r2SCAN+rVV10//rev-vdW-DF2 predicts that the Si2H6(a) + Br(a) → SiH3SiH2(a) + HBr(a) step on the Si termination of HfSi(210) (axis lengths b < c < a) (remark: the same calculation in rev-vdW-DF2 missed its lab check; an adsorbate has partly split) has an activation barrier from the separately adsorbed reactants of 1.84 eV. rev-vdW-DF2 gives the reaction Rh(EtCp)(chd)* + O* → Rh(chd)* + cyclo[C(CH2CH3)(O)CHCHCHCH]* on Rh(111) precovered with 7.6 O per nm² (1.57 nm² cell, chd: 1,3-cyclohexadiene) (remark: this method missed its lab check on clean surfaces' barriers; the layer rearranges into a lower form than its reference; includes a transfer of charge that depends on the cell, and is probably overstated; the layer has a lower arrangement that the search missed; the layer rearranges into a higher form than its reference, and a lower one may exist; the search may have missed a lower arrangement of the layer; the path may rise further; only an estimate, as no saddle converged) an activation barrier from the separately adsorbed reactants of 1.79 eV. RPBE//rev-vdW-DF2 gives the reaction HI* + O* → OH* + I* on Sc/Si-terminated ScSi(010) (axes c < a < b) an activation barrier from the separately adsorbed reactants of 0.03 eV. rev-vdW-DF2 predicts that the reaction Hf(NH2)Cl* + H* → Hf(NH2)* + HCl* on Hf/N-terminated HfN(100) (remark: this method missed its lab check; the saddle is only one stage's, and another may be higher; freeing the products takes more than this barrier; DFT didn't follow the whole path; a reactant or product has no intact minimum) has an activation barrier from the separately adsorbed reactants of 3.70 eV. RPBE//rev-vdW-DF2 gives the elementary step Mo(CH2CHCHCH2)3* + O* → Mo(CH2CHCHCH2)2(CH2CHCCH2)* + OH* on Mo(110) (remark: the barrier may be far too high, as the path may not begin at the reactant's lowest pose) an activation barrier from the separately adsorbed reactants of 2.52 eV. rev-vdW-DF2 predicts that the elementary step CCCH2CHC(O)O* + O* → CCCH2CC(O)O* + OH* on Ir(100) (remark: this method missed its lab check) has an activation barrier from the separately adsorbed reactants of 1.25 eV. r2SCAN+rVV10//rev-vdW-DF2 gives hydrogen-assisted abstraction RuF5* + H* → RuF4* + HF* on Ru(0001) precovered with 11.8 H per nm² (in-plane cell area 1.02 nm²) (remark: the same calculation in rev-vdW-DF2 missed its lab check on clean surfaces' barriers; only an estimate, as no saddle converged) an activation barrier from the separately adsorbed reactants of 1.67 eV. optB88-vdW//rev-vdW-DF2 predicts that the elementary step cyclo[CH(O)CHCHCHCHCH]* + O* -> cyclo[CCHCH(O)CHCHCH]* + OH* on the W(110) surface (remark: the same calculation in rev-vdW-DF2 missed its lab check) has an activation barrier from the separately adsorbed reactants of 1.63 eV. r2SCAN+rVV10//rev-vdW-DF2 predicts that the Si2H6(a) + Cl(a) → SiH3SiH2(a) + HCl(a) step on the Si termination of TiSi(210) (axis lengths b < c < a) (remark: the same calculation in rev-vdW-DF2 missed its lab check; an adsorbate has partly split; only an estimate, as no saddle converged) has an activation barrier from the separately adsorbed reactants of 1.22 eV. rev-vdW-DF2 gives the reaction H2* + I* → HI* + H* on Al/Cu-terminated θ-CuAl2(101) (remark: this method missed its lab check) an activation barrier from the separately adsorbed reactants of 1.29 eV. r2SCAN+rVV10//rev-vdW-DF2 predicts that the reaction MoCp2* + H* → Mo(Cp)* + CpH* on Si-terminated Mo5Si3(110) (remark: the same calculation in rev-vdW-DF2 missed its lab check; the saddle is only one stage's, and another may be higher; the barrier may be far too high, as the path may not begin at the reactant's lowest pose; DFT didn't follow the whole path; the saddle is mainly another motion than the bond's breaking) has an activation barrier from the separately adsorbed reactants of 2.20 eV. rev-vdW-DF2 gives H2* + Cl* → HCl* + H* on Al/Rh-terminated RhAl(110) with a Cl precoverage of 6.9 per nm² (in-plane cell area 1.01 nm²) (remark: this method missed its lab check on clean surfaces' barriers) an activation barrier from the separately adsorbed reactants of 1.01 eV and an energy of the transition state less that on the clean surface, both relative to the gas of 0.27 eV. r2SCAN+rVV10//rev-vdW-DF2 gives the reaction NiH(tmeda)Cl* + H* → Ni(tmeda)Cl* + H2* on Al-terminated NiAl(100) (tmeda: tetramethylethylenediamine) (remark: the same calculation in rev-vdW-DF2 missed its lab check; the saddle has no imaginary mode on a rigid slab) an activation barrier from the separately adsorbed reactants of 1.84 eV. RPBE//rev-vdW-DF2 gives the reaction Si2H6* + F* → SiH3SiH2* + HF* on Si-terminated PtSi(011) (axes b < a < c) precovered with 5.1 F per nm² (in-plane cell area 1.58 nm²) (remark: it may split as it lands; the surface itself rearranges; only an estimate, as no saddle converged) an activation barrier from the separately adsorbed reactants of 2.17 eV. optB88-vdW//rev-vdW-DF2 gives H2O* + I* → HI* + OH* over the Mo/Si-terminated (110) face of tetragonal MoSi2 (remark: the same calculation in rev-vdW-DF2 missed its lab check) an activation barrier from the separately adsorbed reactants of 0.89 eV.